Simulation summary

formula  system  method  remark  result
amorphous Si3N4 with surface densities of 4.3 NH2 and 4.3 NH per nm²  reaction N-H* + MoO2Cl2 → N-MoO2Cl* + HCl at a full inhibitor layer of benzotriazole (bound by benzotriazole + NH2* → C6H4N3* + NH3; 3.4 per nm²), 1.16 nm² cell  HSE06-D3(BJ)//r2SCAN+rVV10  not checked against measurements; its edge-sharing tetrahedra may be unusually reactive; one patch of a glass that a learned potential made; other bonds change too; the by-product is still bonded; the slab has a lower form  energy change on going from the separated reactants to an intermediate that retains the by-product -0.32 eV
surface reaction between WOCl4* and Si(CH3)3* giving WOCl3* and SiCl(CH3)3* on tungsten (110)  -  optB88-vdW//rev-vdW-DF2  this method puts whole depositions too far uphill  ΔEr (each adsorbed species calculated separately) 0.07 eV
surface reaction Al(iPr-amd)(C2H5)(ads) → Al(C2H5)(ads) + iPr-amd(ads) on NiAl(110) (Al/Ni termination)  iPr-amd: N,N'-diisopropylacetamidinate  RPBE//rev-vdW-DF2  this method puts whole depositions too far uphill  ΔEr (each adsorbed species calculated separately) 0.39 eV
CCHCHCC(a) → CCHCHC(a) + C(a) on the rhodium (211) surface  -  rev-vdW-DF2  not checked against measurements  ΔEr (each adsorbed species calculated separately) -0.30 eV
reaction Al(CH3)(Cp)* → Al(CH3)* + (Cp)* on Al/Ir-terminated IrAl(110)  -  r2SCAN+rVV10//rev-vdW-DF2  this method puts whole depositions too far uphill  ΔEr (each adsorbed species calculated separately) 0.27 eV
Al(CH3)2ClI* → Al(CH3)2Cl* + I* on Al-terminated θ-CuAl2(001) with 8.2 Cl/nm² preadsorbed  1.46 nm² cell  r2SCAN+rVV10//rev-vdW-DF2  this method puts whole depositions too far uphill; the surface itself rearranges; the layer rearranges into a higher form than its reference, and a lower one may exist  ΔEr (each adsorbed species calculated separately) 0.14 eV
CHOH(ads) → HCO(ads) + H(ads) on the Mo(321) surface  -  rev-vdW-DF2  not checked against measurements  ΔEr (each adsorbed species calculated separately) -1.49 eV
reaction star-C4* → CCC* + C* on Al/Sc-terminated Al3Sc(111)  star-C4: three bare carbon atoms around a fourth  rev-vdW-DF2  not checked against measurements; an adsorbed atom has sunk below the surface  ΔEr (each adsorbed species calculated separately) -0.46 eV
the reaction RuO(tmm)* → Ru(tmm)* + O* on Ru(10-15)  tmm: trimethylenemethane  optB88-vdW//rev-vdW-DF2  this method puts whole depositions too far uphill  ΔEr (each adsorbed species calculated separately) -0.08 eV
*CH3NC(CH3)N + *O → *CH3C(N)NCH2 + *OH on Cu(111)  -  rev-vdW-DF2  not checked against measurements  ΔEr (each adsorbed species calculated separately) 0.21 eV
amorphous HfO2 with 6.7×10¹⁴ OH/cm²  reaction O-H* + Ru(EtCp)2 → O-Ru(EtCp)* + EtCpH (Ru(EtCp)2 = bis(ethylcyclopentadienyl)ruthenium) at a full inhibitor layer of (dimethylamino)trimethylsilane (bound by SiMe3(NMe2) + H* → SiC3H9* + C2H7N; 2.5 per nm²), less one molecule per cell,, 1.19 nm² cell  rev-vdW-DF2//r2SCAN+rVV10  not checked against measurements; one patch of a glass that a learned potential made  ΔE_rxn (separated reactants → adsorbed products) 1.00 eV; ΔE_rxn (separated reactants → separated products) 1.44 eV
reaction TiF4* + H* → TiF3* + HF* on Si-terminated C54-TiSi2(111)  -  RPBE//rev-vdW-DF2  this method puts whole depositions too far uphill  ΔEr (each adsorbed species calculated separately) 1.16 eV
reaction Ir(hfac)* → Ir(CF3C(O)CC(CF3)O)* + H* on Ir(111)  hfac: hexafluoroacetylacetonate  rev-vdW-DF2  this method puts whole depositions too far uphill  ΔEr (each adsorbed species calculated separately) 0.00 eV
the reaction NH3* + I* → NH2* + HI* on Si-terminated tetragonal MoSi2(112)  -  r2SCAN+rVV10//rev-vdW-DF2  not checked against measurements  ΔEr (each adsorbed species calculated separately) 1.34 eV
amorphous SiO2 with 4.1×10¹⁴ OH/cm²  reaction Ru(chd)(CO)3 → Ru(chd)(CO)2* + CO (Ru(chd)(CO)3 = tricarbonyl(1,3-cyclohexadiene)ruthenium) at a full inhibitor layer of trimethoxy(propyl)silane (bound by Si(nPr)(OMe)3 + H* → SiC5H13O2* + CH4O; 2.8 per nm²), less one molecule per cell,, 1.45 nm² cell  HSE06-D3(BJ)//r2SCAN+rVV10  not checked against measurements; one patch of a glass that a learned potential made; the separated products may be too high; the slab has a lower form  ΔE_rxn (separated reactants → separated products) 0.87 eV
CH2CCH* → CHCCH* + H* on the N-terminated ε-TaN(10-11) surface  -  RPBE//rev-vdW-DF2  not checked against measurements  ΔEr (each adsorbed species calculated separately) 0.26 eV